Calculated properties

formula & symmetry & system & functional & remark & result \\
\hline
Ta$_2$Nb$_4$AsP$_5$ & #44 & $\mathrm{Zr_{Nb}}$ defect (site 4 of 4), 12.5% Zr doping & DFT-r2SCAN & doubtful & net spin magnetic moment per cell 0.001 μ_B; highest spin moment of any atom 0.000 μ_B \\
Zr3Ge3N8 & C2 & Al substituting for Ge (site 2 of 2), 1 in 6 & TPSS & - & net spin magnetic moment per cell 1 μ_B; highest spin moment of any atom 0.118 μ_B \\
CuCrHfSe4 & P2/m & neutral Cu-on-Cr antisite, 28-atom cell & DFT-PBEsol & - & net spin magnetic moment per cell 8.92 μ_B; highest spin moment of any atom 2.829 μ_B \\
perovskite cesium cadmium fluoride & - & neutral cadmium vacancy (V$_{\mathrm{Cd}}$), simulation box of 40 atoms & DFT-r2SCAN & - & net spin magnetic moment per cell 2 μ_B; highest spin moment of any atom 0.132 μ_B \\
Al$_3$NPAs & #156 & $\mathrm{Te_{P}}$ defect, on 1 of 4 sublattice sites & DFT (LDA) & doubtful & net spin magnetic moment per cell 0.006 μ_B; highest spin moment of any atom 0.002 μ_B \\
beta-Si$_3$N$_4$ & - & $\mathrm{C_{N}}$ defect (site 1 of 2), on 1 of 24 sublattice sites & DFT-PBEsol & - & net spin magnetic moment per cell 1 μ_B; highest spin moment of any atom 0.348 μ_B \\
InGa2AlP4 & R3m & neutral P vacancy (site 2 of 8), 48-atom cell & DFT-PBEsol & doubtful & net spin magnetic moment per cell 0.499 μ_B; highest spin moment of any atom 0.034 μ_B \\
Sr2SeS & P4/nmm & Sb substituting for Se (site 2 of 2), 12.5% Sb & revPBE+D3(BJ) & doubtful: the moment doesn't fit the electron count, so bands are partly filled on this k-mesh & net spin magnetic moment per cell 0.555 μ_B; highest spin moment of any atom 0.430 μ_B \\
hexagonal graphite (C) & - & $\mathrm{H_{i}}^{0}$ defect, 48-atom host supercell & DFT-HSE06 & doubtful & net spin magnetic moment per cell 1 μ_B \\
L21 Co$_2$CrSi & - & $\mathrm{Sn_{Si}}$ defect, on 1 of 8 sublattice sites & AM05 & doubtful: the smearing may have much effect on the result & net spin magnetic moment per cell 32.13 μ_B \\
CdSiN$_2$ & #160 & $\mathrm{Vac_{N}}^{0}$ defect (4-fold site), 28-atom host supercell & DFT-PBE & - & net spin magnetic moment per cell 0.998 μ_B; highest spin moment of any atom 0.087 μ_B \\
SiO$_2$ & #1 & $\mathrm{Ga_{Si}}$ defect (site 1 of 4), on 1 of 8 sublattice sites & DFT-PBEsol & - & net spin magnetic moment per cell 1 μ_B; highest spin moment of any atom 0.212 μ_B \\
ordered InAs$_{0.4}$Sb$_{0.6}$ & #8 & $\mathrm{Vac_{Sb}}^{0}$ defect (site 1 of 3), 30-atom host supercell & DFT-PBE & doubtful & net spin magnetic moment per cell 0.068 μ_B; highest spin moment of any atom 0.006 μ_B \\
Ga$_2$AlN$_3$ & #156 & $\mathrm{Vac_{Ga}}^{0}$ defect (site 1 of 2), 24-atom host supercell & DFT (LDA) & doubtful: the moment doesn't fit the electron count, so bands are partly filled on this k-mesh & net spin magnetic moment per cell 1.821 μ_B; highest spin moment of any atom 0.188 μ_B \\
Na2Cu2TeO6 & C2/m & neutral H interstitial, 33-atom cell & DFT-PBEsol & - & net spin magnetic moment per cell 1 μ_B; highest spin moment of any atom 0.541 μ_B \\
ordered W$_{0.5}$Mo$_{0.5}$Se$_2$ & #59 & $\mathrm{Se_{Mo}}^{0}$ defect, 24-atom host supercell & DFT (LDA) & doubtful: the moment doesn't fit the electron count, so bands are partly filled on this k-mesh & net spin magnetic moment per cell 0.592 μ_B; highest spin moment of any atom 0.164 μ_B \\
Al4Se3S & Cm & neutral Al-on-S antisite, 32-atom cell & DFT (LDA) & - & net spin magnetic moment per cell 1 μ_B; highest spin moment of any atom 0.269 μ_B \\
Zr2S3Se & P3m1 & Sb substituting for S (site 1 of 3), 1 in 12 & DFT-HSE06 & doubtful & net spin magnetic moment per cell 0.000 μ_B; highest spin moment of any atom 0.000 μ_B \\
wurtzite AlN & P63mc & neutral N interstitial, 36-atom cell & mBJ & - & net spin magnetic moment per cell 1 μ_B; highest spin moment of any atom 0.482 μ_B \\
ordered InP$_{0.8}$Sb$_{0.2}$ & #119 & $\mathrm{Mg_{In}}$ defect (site 3 of 3), 10% Mg doping & DFT-PBEsol & doubtful & net spin magnetic moment per cell 0.335 μ_B; highest spin moment of any atom 0.064 μ_B \\
ilmenite-type MnSnO3 & R-3 & Cr substituting for Sn, 1 in 8 & DFT-PBE & - & net spin magnetic moment per cell 2 μ_B; highest spin moment of any atom 4.053 μ_B \\
fluorite CaF$_2$ & - & $\mathrm{F_{i}}^{0}$ defect, 24-atom host supercell & WC & - & net spin magnetic moment per cell 1 μ_B; highest spin moment of any atom 0.467 μ_B \\
ordered Si$_{0.5}$Ge$_{0.5}$ & #1 & $\mathrm{Vac_{Si}}^{0}$ defect (site 4 of 4), 32-atom host supercell & DFT-PBE & doubtful & net spin magnetic moment per cell 0.235 μ_B; highest spin moment of any atom 0.025 μ_B \\
ordered In$_{0.5}$Ga$_{0.5}$N & #156 & $\mathrm{Vac_{In}}^{0}$ defect, 36-atom host supercell & DFT-PBEsol & - & net spin magnetic moment per cell 3 μ_B; highest spin moment of any atom 0.474 μ_B \\
rhombohedral BN & - & $\mathrm{Vac_{N}}^{0}$ defect, 50-atom host supercell & rVV10 & - & net spin magnetic moment per cell 1 μ_B; highest spin moment of any atom 0.047 μ_B \\
AlVC$_2$ & #186 & $\mathrm{Va_{C}}^{0}$ defect (next to 3 Al and 1 V), 32-atom host supercell & DFT-PBEsol & doubtful & net spin magnetic moment per cell 0.498 μ_B; highest spin moment of any atom 0.149 μ_B \\
HfZrSi$_2$O$_8$ & #119 & $\mathrm{Vac_{Si}}^{0}$ defect (site 2 of 2), 36-atom host supercell & PW91 & - & net spin magnetic moment per cell 4 μ_B; highest spin moment of any atom 0.803 μ_B \\
VW$_2$NbS$_8$ & #25 & $\mathrm{Cl_{S}}$ defect (site 3 of 4), on 1 of 16 sublattice sites & PBE+D3(BJ) & doubtful & net spin magnetic moment per cell 0.876 μ_B; highest spin moment of any atom 0.246 μ_B \\
SrCaTi$_2$O$_6$ & #121 & $\mathrm{Vac_{O}}^{0}$ defect (site 2 of 2), 40-atom host supercell & TPSS & doubtful: the moment doesn't fit the electron count, so bands are partly filled on this k-mesh & net spin magnetic moment per cell 0.582 μ_B; highest spin moment of any atom 0.088 μ_B \\
hexagonal WO$_3$ & #191 & $\mathrm{Vac_{W}}^{0}$ defect, 24-atom host supercell & DFT-PBE & doubtful: the moment doesn't fit the electron count, so bands are partly filled on this k-mesh & net spin magnetic moment per cell 2.666 μ_B; highest spin moment of any atom 0.378 μ_B \\
GaBP$_2$ & #160 & $\mathrm{Vac_{P}}^{0}$ defect (next to 3 B and 1 Ga), 28-atom host supercell & DFT (LDA) & doubtful & net spin magnetic moment per cell 0.002 μ_B; highest spin moment of any atom 0.000 μ_B \\
MgZnO2 & R-3m & neutral Zn vacancy, 28-atom cell & DFT (LDA) & doubtful: the moment doesn't fit the electron count, so bands are partly filled on this k-mesh & net spin magnetic moment per cell 1.503 μ_B; highest spin moment of any atom 0.074 μ_B \\